Simulation summary

[LDA] AuC2MnO6 in #148, at 20 gigapascals: lattice parameter along the a axis = 4.674 Å, unit-cell parameter c = 13.52 Å, ρ = 7.243 g/cm^3, average nearest-neighbor distance = 1.436 Å, distance from oxygen to the closest atom in its first coordination shell = 1.278 Å, longest O bond length in the first coordination shell = 1.278 Å
[PET-OMat-S (machine-learned potential)] ordered CdSe0.5Te0.5 in #156, biaxially strained by +1.5% in the (0001) plane: volume = 33.7 A^3/atom
[PBE] Ir3O8Ta in #65, under uniaxial strain of -2.25% in the [001] direction, other dimensions fixed (remark: doubtful: the average over energy may be far from the value at the Fermi level itself, and can even change the other way): density of electronic states g(E) within roughly 0.4 eV on either side of the Fermi level = 0.341 states/eV per atom
[GFN1-xTB (tight binding)] MoN6Ti5 in #12, -2.4% axial strain in the [001] direction: strain energy = 2.741 meV per atom, applied uniaxial stress (σ > 0 for tension) = -4.344 GPa
[PBE+D3(BJ)] ordered AlTe0.5Se0.5 in #187, [11-20], [0001] shear strain component = +3%: average nearest-neighbor distance = 2.546 Å, distance from selenium to the closest atom in its first coordination shell = 2.502 Å, longest Se bond length in the first coordination shell = 2.505 Å
[PET-OMat-S (machine-learned potential)] GeSe2 in I-42d, +4.5% uniaxial strain along [001], other dimensions held: lowest zone-centre optic mode frequency (negative when imaginary) = 45.33 cm-1
[r2SCAN] SrTi2HfO6 in R32 (remark: doubtful): volume = 11.7 A^3/atom
[PBEsol] Sb2Se2Te, 2D form, +4.5% in-plane biaxial strain (remark: doubtful): E_vac − E_CBM = 4.96 eV
[PET-OMat-S (machine-learned potential)] Sr2NdIn in Fm-3m: lowest zone-centre optic mode frequency (negative when imaginary) = 44.09 cm-1
[mBJ] cubic lead titanate in #221, at 5 gigapascals: calculated bandgap energy = 2.21 eV
[r2SCAN] Al3AsS3 in R3m: ρ = 2.992 g/cm^3, average nearest-neighbor distance = 2.444 Å, lattice parameter along the a axis = 7.644 Å, unit-cell parameter c = 8.295 Å, mean distance between the aluminum site and the 3 closest atoms = 2.516 Å
[LDA] HgZn3S3Te in Cm, -0.75% uniaxial strain along [001] (remark: doubtful: it includes the strain energy of another functional's geometry): strain energy = -0.346 meV per atom